Formula & Symmetry & System & Functional & Remark & Result \\
\hline
MnO$_6$Sr$_2$Te & I4/m, tetragonal & - & r²SCAN+U & - & cell volume per atom 13.0 Å³ per atom \\
CaP$_2$Pd$_2$ & I4/mmm, tetragonal & Pd 3d5/2 & HSE06 hybrid DFT & - & electron binding energy with the Fermi level taken as zero 334.29 eV \\
1:2 ordered perovskite Ba$_3$MgNb$_2$O$_9$ & - & - & r2SCAN meta-GGA & - & Ba c-axis RMS displacement at 298 K 0.076 Å; u$_{rms}$,⊥c(Ba, 298 K) 0.077 Å; Mg c-axis RMS displacement at 298 K 0.072 Å; u$_{rms}$,⊥c(Mg, 298 K) 0.071 Å; Nb c-axis RMS displacement at 298 K 0.054 Å; u$_{rms}$,⊥c(Nb, 298 K) 0.057 Å \\
In$_2$O$_7$Ti$_2$ & C2/m, monoclinic & - & r2SCAN meta-GGA & - & In phonon band center 168 cm^-1; Ti phonon band center 368 cm^-1; O phonon band center 421 cm^-1 \\
SrNbVO6 & P3 & electrons & HSE06 with spin–orbit coupling & The electrons are so heavy that they may hop rather than move in bands, which the calculation assumes & Seebeck coefficient S at T = 900 K and doping concentration 1e+18 cm⁻³ -884 μV K⁻¹; Seebeck coefficient S at T = 900 K and doping concentration 1e+19 cm⁻³ -686 μV K⁻¹; Seebeck coefficient S at T = 900 K and doping concentration 1e+20 cm⁻³ -487 μV K⁻¹; Seebeck coefficient S at T = 900 K and doping concentration 1e+21 cm⁻³ -288 μV K⁻¹ \\
Br$_3$Gd$_5$O$_{10}$Se$_2$ & C2/m, monoclinic & - & r2SCAN meta-GGA & - & F$_{vib}$ including zero-point energy at 50 K 51 meV per atom; F$_{vib}$ including zero-point energy at 100 K 48 meV per atom; F$_{vib}$ including zero-point energy at 200 K 32 meV per atom; F$_{vib}$ including zero-point energy at 298 K 8 meV per atom; F$_{vib}$ including zero-point energy at 600 K -106 meV per atom; F$_{vib}$ including zero-point energy at 1000 K -313 meV per atom \\
double half-Heusler InNi$_2$SbTi$_2$ & - & - & r2SCAN meta-GGA & signs depend on the cell's orientation & piezoelectric tensor component e$_{14}$ 0.76 C m⁻²; piezoelectric tensor component e$_{36}$ 0.73 C m⁻² \\
MgV5O12 & P1 & at 300 K & r²SCAN+U & - & median mean free path Λ of thermal energy carriers 7.9 nm; v$_{median}$ of heat-carrying phonons 2.8 km s⁻¹; median phonon lifetime (heat-carrying modes) 2.9 ps \\
DyMnO$_3$ & Pnma, orthorhombic & - & r²SCAN+U & - & Dy phonon band center 133 cm^-1; Mn phonon band center 292 cm^-1; O phonon band center 419 cm^-1 \\
CsCuF$_4$ & I4/mcm, tetragonal & hole transport & r²SCAN with spin–orbit coupling & The holes are so heavy that they may hop rather than move in bands, which the calculation assumes & Seebeck coefficient S at T = 600 K and doping concentration 1e+18 cm⁻³ 866 μV K⁻¹; Seebeck coefficient S at T = 600 K and doping concentration 1e+19 cm⁻³ 668 μV K⁻¹; Seebeck coefficient S at T = 600 K and doping concentration 1e+20 cm⁻³ 470 μV K⁻¹; Seebeck coefficient S at T = 600 K and doping concentration 1e+21 cm⁻³ 272 μV K⁻¹ \\
CdSb2 & I4122 & - & HSE06 with spin–orbit coupling & - & intrinsic Seebeck coefficient at 300 K -172 μV K⁻¹; intrinsic Seebeck coefficient at 600 K -133 μV K⁻¹; intrinsic Seebeck coefficient at 900 K -121 μV K⁻¹ \\
Ge$_3$O$_8$Si & P3$_2$21, trigonal & - & r2SCAN meta-GGA & without LO-TO splitting & top zone-centre optical mode 1061 cm^-1 \\
CdClHO & P6$_3$mc, hexagonal & - & r²SCAN and r²SCAN+rVV10 & - & maximum Pockels coefficient r$_{max}$ 5.78 pm/V; maximum electro-optic figure of merit n³r 33.8 pm/V; maximum electro-optic figure of merit n³r/ε (ε along the field) 5.66 pm/V \\
defect chalcopyrite Ga$_2$MnSe$_4$ & - & - & r²SCAN and PBEsol+U & signs depend on the cell's orientation & piezoelectric coefficient d$_{14}$ 1.2 pC/N; piezoelectric coefficient d$_{15}$ 0.6 pC/N; piezoelectric coefficient d$_{31}$ -0.6 pC/N; piezoelectric coefficient d$_{36}$ 4.1 pC/N \\
CdAlSbTe & R3m & - & r2SCAN meta-GGA & - & Kurtz–Perry effective second-harmonic generation coefficient d$_{KP}$ 57.9 pm/V; maximum SHG coefficient d for parallel pump and harmonic polarizations 86.7 pm/V; Miller's ratio 0.115 pm/V \\
BaO$_6$TaV & P3, trigonal & - & r2SCAN meta-GGA & - & position of the strongest infrared absorption band 590 cm^-1; integrated intensity of the strongest infrared absorption band 4378 km/mol; total infrared absorption intensity 9999 km/mol; highest infrared-active longitudinal optical mode frequency 832 cm^-1 \\
AlBiCu$_2$Se$_4$ & I-42m, tetragonal & - & r²SCAN and r²SCAN+rVV10 & signs depend on the cell's orientation & Pockels tensor component r$_{41}$ (electronic part) 2.01 pm/V; Pockels tensor component r$_{63}$ (electronic part) 1.66 pm/V \\
Mo$_3$S$_6$Se$_2$W & P-6m2, hexagonal & - & r²SCAN+rVV10 and r²SCAN & - & max. thickness-shear k² 0.0 %; largest effective transverse piezoelectric coefficient of a clamped film 0.05 C m⁻²; largest energy harvesting figure of merit e$_{31}$,f²/ε 0.02 GPa \\
AsGaPd$_5$ & P4/mmm, tetragonal & - & r²SCAN with spin–orbit coupling & The undoped crystal's own electrons and holes change the coefficient by 10 μV/K or more up to 10²⁰ per cm³ at 300 K, up to 10²¹ at 600 K and up to 10²¹ at 900 K, and the second set's often at heavier doping and lower temperature too. Those values hang on the overlap, and on giving electrons and holes the same relaxation time. r2SCAN can close a real gap & σ$_a$/τ (undoped, 300 K) 180 ×10¹⁸ per Ω m s; σ$_a$/τ (undoped, 600 K) 180 ×10¹⁸ per Ω m s; σ$_a$/τ (undoped, 900 K) 180 ×10¹⁸ per Ω m s; intrinsic c-axis conductivity normalised by the relaxation time τ at 300 K 220 ×10¹⁸ per Ω m s; intrinsic c-axis conductivity normalised by the relaxation time τ at 600 K 230 ×10¹⁸ per Ω m s; intrinsic c-axis conductivity normalised by the relaxation time τ at 900 K 240 ×10¹⁸ per Ω m s \\
2H-CuFeO2 & P63/mmc & - & r²SCAN+U & - & mean Cu on-site force constant 170 N/m; mean Fe on-site force constant 225 N/m; mean O on-site force constant 217 N/m \\
BMnO$_4$Sr & Pnma, orthorhombic & 300 K & r²SCAN+U & - & frequency ω at which the normalized cumulative κ$_L$ reaches 50% 64 cm^-1; frequency ω at which the normalized cumulative κ$_L$ reaches 90% 252 cm^-1 \\
KLaO$_3$Pd & C2/m, monoclinic & - & r²SCAN with spin–orbit coupling & The undoped crystal's own electrons and holes change the coefficient by 10 μV/K or more up to 10¹⁹ per cm³ at 600 K and up to 10²⁰ at 900 K, and the second set's often at heavier doping and lower temperature too. Those values, of which some even have their sign reversed, hang on the gap, and on giving electrons and holes the same relaxation time. r2SCAN usually makes a gap too narrow. HSE06 gives these bands a gap of 2.19 eV & conductivity-to-relaxation-time ratio (undoped, most conductive direction, 600 K) 0.091 ×10¹⁸ per Ω m s; conductivity-to-relaxation-time ratio (undoped, most conductive direction, 900 K) 1.4 ×10¹⁸ per Ω m s; undoped conductivity-to-relaxation-time ratio in the second most conductive principal direction at 600 K 0.0041 ×10¹⁸ per Ω m s; undoped conductivity-to-relaxation-time ratio in the second most conductive principal direction at 900 K 0.049 ×10¹⁸ per Ω m s; smallest principal value of intrinsic σ/τ at 600 K 0.00069 ×10¹⁸ per Ω m s; smallest principal value of intrinsic σ/τ at 900 K 0.0079 ×10¹⁸ per Ω m s \\
InRhF6 & C2/m & at 300 K & r²SCAN+rVV10 & - & lattice thermal conductivity κ$_L$ in the a direction 3.5 W/(m K); LTC along the b-axis 1.1 W/(m K); phonon thermal conductivity parallel to c 3.0 W/(m K) \\
Cu$_2$GaInSe$_4$ & I-4, tetragonal & - & HSE06 with spin–orbit coupling & - & thermopower of the undoped material at 600 K assuming DOS-proportional scattering -847 μV K⁻¹; thermopower of the undoped material at 900 K assuming DOS-proportional scattering -555 μV K⁻¹ \\